DFT results

compound & space group & system & method & remark & result \\
\hline
rhombohedral BeTe$_{5}$Zn$_{4}$ & R3m, rhombohedral & gallium replacing zinc (site 3 of 4), 1 out of 16 & DFT-PBEsol & doubtful: the moment doesn't fit the electron count, so bands are partly filled on this k-mesh & net μ$_{spin}$ per cell 0.556 Bohr magnetons; maximum atom-resolved spin moment 0.123 Bohr magnetons \\
MgRh2Pt & P4/mmm & Ca substituting for Mg, 1 in 8 & vdW-DF2 & doubtful: it includes the strain energy of another functional's geometry & energy of substitution 0.0 eV \\
MnFe2Pt2Ni & P2/m & Al substituting for Pt, 1 in 16 & DFT (r2SCAN) & - & energy of substitution 0.3 eV \\
trigonal SeTe$_{3}$W$_{2}$ & P$\bar{3}$m1, trigonal & arsenic replacing selenium, 1 out of 8 & SOGGA & doubtful: the moment doesn't fit the electron count, so bands are partly filled on this k-mesh & net μ$_{spin}$ per cell 0.659 Bohr magnetons; maximum atom-resolved spin moment 0.084 Bohr magnetons \\
orthorhombic Pt$_{5}$RhTa$_{6}$ & Immm, orthorhombic & (001) surface, thickness t = 5.9 Å & hybrid DFT (HSE06) & - & computed energy gap 0.0 eV \\
CdHg2Zn3Te6 & Pmm2 & - & DFT-PBEsol & - & computed energy gap 0.3 eV \\
orthorhombic B$_{3}$CsH$_{8}$ & Cmcm, orthorhombic & - & hybrid DFT (HSE06) & - & computed width of the largest electronic gap close to E$_{F}$ 7.171 eV; computed E$_{LUMO}$ − E$_{HOMO}$ 7.171 eV \\
CsPbBiCl6 & P312 & (11-20) surface, 14.6 Å film & DFT-PBEsol & - & ionization potential (IP) 6.8 eV \\
TiFe4In & F-43m & W substituting for Ti, 1 in 4 & DFT-PBEsol & doubtful & energy of substitution 1.6 eV \\
trigonal As$_{2}$CuHf$_{6}$ & P31m, trigonal & neutral arsenic vacancy, 27-atom supercell, elemental reference states & DFT-PBEsol & - & ΔE$_{f}$ 4.6 eV \\
cubic Al$_{12}$W & Im$\bar{3}$, cubic & antimony replacing tungsten, 1 out of 4 & DFT-PBEsol & doubtful & energy of substitution 3.0 eV \\
cubic Cu$_{3}$Te$_{4}$Zn & P$\bar{4}$3m, cubic & - & DFT-PBEsol & - & DOS near E$_{F}$ (about ±0.4 eV) 0.540 states/eV per atom \\
BaSn2Ge & I-42m & - & MACE-MPA-0 (machine-learned potential) & - & shear modulus (VRH average) 12.86 GPa; Young's modulus (Voigt–Reuss–Hill average) 34.34 GPa; maximum zone-centre vibrational frequency of the computational cell 150.7 cm-1; BaGe$_{3}$–BaSn$_{3}$ mixing energy (I4/mmm endmembers as reference) 27.57 meV/atom; ν (Hill average) 0.335; speed of sound (longitudinal, polycrystalline) 2.899 km s⁻¹ \\
cubic CdLu$_{4}$Pt & F$\bar{4}$3m, cubic & neutral cadmium vacancy, 24-site supercell & DFT (r2SCAN) & - & average nearest-neighbor outward relaxation at the defect site 0.029 Å; maximum host-atom displacement 0.072 Å \\
Ca2TeCl2 & P-3m1 & (11-20) surface, 9.0 Å film & hybrid DFT (HSE06) & - & ionization potential (IP) 5.2 eV \\
monoclinic HfO$_{6}$Sr$_{2}$Ti & C2/m, monoclinic & neutral hafnium antisite on the strontium site, 30-atom supercell, elemental reference states & DFT-PBEsol & - & ΔE$_{f}$ 2.5 eV \\